Simulation summary

Mg2TiNi2 (space group P4/mmm) | r2SCAN | mass density: 4.60 g cm⁻³ | E_coh: 3.71 eV atom⁻¹ | total density of states (TDOS) at EF: 0.516 per eV per atom
orthorhombic CsInSiO4 (space group Imm2) | r²SCAN+rVV10 | mass density: 4.41 g cm⁻³ | formation energy with respect to competing phases: 67 meV/atom | E_coh: 5.21 eV atom⁻¹